DFT results

GGA-PBEsol gives CHfMoN [P3] a lattice parameter a of 5.261 Å and a cell length c of 5.833 Å.
GGA-PBE gives a (110) film of MgTiAgTl (about 10 Å thick, with In for the outermost Tl) (remark: doubtful) an electronic DOS g(E_F) of 0.783 states/eV per atom.
LDA gives the (11-20) surface of NiAs-type CrSb (3.9 Å film) (remark: doubtful: it includes the strain energy of another functional's geometry) a surface energy per unit area of 1.06 J/m^2.
MACE-MPA-0 (machine-learned potential) gives a neutral scandium interstitial in O8ScTa2Y [P2] (24-atom cell, from the pure elements) a defect formation enthalpy ΔH_f of 1.91 eV.
LDA gives the (11-20) surface of MgCdTe2 [P3m1] (9.3 Å film) a conduction band minimum below the vacuum level of 3.78 eV.
GGA-PBE predicts that a (010) slab of Si2TiZr (about 14 Å thick (on the ordered crystal's own axes), with Nb for the outermost Zr) has a ⟨d_NN⟩ of 2.518 Å, a thickness excluding van der Waals radii of 11.46 Å and a nearest-neighbour separation between a substitutional atom and the host film of 2.520 Å.
GGA-PBEsol gives a molybdenum-for-vanadium substitution in half-Heusler CoSbV (1 in 8) a lattice parameter a of 5.763 Å, an average distance from the dopant site to its 4 nearest neighbors of 2.457 Å and a ΔV_atom/V_atom of 0.855 %.
PBE+D3(BJ) gives a neutral selenium interstitial in SSeSn [P2_1/m] (under +1.6% of biaxial strain in the (100) plane ({0001} on the underlying hexagonal axes), 24-atom cell) a largest host-atom relaxation distance of 0.518 Å.